Zn2TeO5 (C2/c) / r2SCAN+rVV10 / electron DOS mass 0.28 m0 / hole DOS mass 8.17 m0 / minimum energy separation to the next conduction band for states near the CBM 2.64 eV / m*e along the lightest axis 0.27 m0 / electron effective mass in the heaviest direction 0.30 m0 / energy separation between the CBM and the opposite-spin conduction band edge 0.00 eV
CdGeN2 (Pna21, No. 33) / a calculation of effective masses (r2SCAN on HSE06's structure, without spin-orbit coupling) / electron DOS mass 0.16 m0 / hole DOS mass 4.71 m0 / avg. mh* 1.51 m0 / minimum energy separation to the next conduction band for states near the CBM 2.95 eV / m*e along the lightest axis 0.16 m0 / electron effective mass in the heaviest direction 0.17 m0
Li2BeSiO4 (Pc) / a calculation of effective masses (r2SCAN on HSE06's structure, without spin-orbit coupling) / electron DOS mass 0.57 m0 / hole DOS mass 4.02 m0 / avg. mh* 3.56 m0 / minimum energy separation to the next conduction band for states near the CBM 2.51 eV / m*e along the lightest axis 0.57 m0 / electron effective mass in the heaviest direction 0.59 m0
O4SnZr (P2/c, No. 13) / r2SCAN+rVV10 / electron DOS mass 1.50 m0 / hole DOS mass 4.42 m0 / minimum energy separation to the next conduction band for states near the CBM 0.32 eV / m*e along the lightest axis 0.67 m0 / electron effective mass in the heaviest direction 1.59 m0 / energy separation between the CBM and the opposite-spin conduction band edge 0.00 eV
Bi2MgO6Sn (R3, No. 146) / DFT-r2SCAN / electron DOS mass 1.65 m0 / hole DOS mass 8.58 m0 / minimum energy separation to the next conduction band for states near the CBM 1.02 eV / m*e along the lightest axis 0.58 m0 / electron effective mass in the heaviest direction 0.90 m0 / energy separation between the CBM and the opposite-spin conduction band edge 0.00 eV
OZn / DFT-r2SCAN / electron DOS mass 0.20 m0 / hole DOS mass 2.95 m0 / minimum energy separation to the next conduction band for states near the CBM 4.49 eV / m*e along the lightest axis 0.20 m0 / electron effective mass in the heaviest direction 0.21 m0 / energy separation between the CBM and the opposite-spin conduction band edge 0.00 eV; vs experiment: electron mass = 0.24 m_e (298 K)
Rb8Na15AgSb8Se32 (I-4) / r2SCAN, without spin-orbit coupling, at 300 K / electron DOS mass 0.80 m0 / hole DOS mass 2.98 m0
NaScTiO4 (Pmc21) / r2SCAN+rVV10 / electron DOS mass 6.00 m0 / hole DOS mass 3.57 m0 / minimum energy separation to the next conduction band for states near the CBM 0.00 eV / m*e along the lightest axis 0.85 m0 / energy separation between the CBM and the opposite-spin conduction band edge 0.00 eV / splitting between the lowest and next conduction bands at the conduction band minimum 0.04 eV
S4TeTl2 (P21/c, No. 14) / r2SCAN+rVV10, without spin-orbit coupling, at 300 K / electron DOS mass 1.59 m0 / hole DOS mass 1.35 m0
AlMg2N4Sb (Pmn21, No. 31) / a calculation of effective masses (r2SCAN on HSE06's structure, without spin-orbit coupling) / electron DOS mass 0.26 m0 / hole DOS mass 4.61 m0 / avg. mh* 1.69 m0 / minimum energy separation to the next conduction band for states near the CBM 1.71 eV / m*e along the lightest axis 0.23 m0 / electron effective mass in the heaviest direction 0.30 m0
As5ISr8 (I-4, No. 82) / r2SCAN+rVV10 / electron DOS mass 4.28 m0 / hole DOS mass 1.38 m0 / minimum energy separation to the next conduction band for states near the CBM 0.01 eV / m*e along the lightest axis 1.04 m0 / electron effective mass in the heaviest direction 1.57 m0 / energy separation between the CBM and the opposite-spin conduction band edge 0.00 eV
calcite-type BInO3 / r2SCAN+rVV10 / electron DOS mass 0.46 m0 / hole DOS mass 6.30 m0 / minimum energy separation to the next conduction band for states near the CBM 3.39 eV / m*e along the lightest axis 0.39 m0 / electron effective mass in the heaviest direction 0.64 m0 / energy separation between the CBM and the opposite-spin conduction band edge 0.00 eV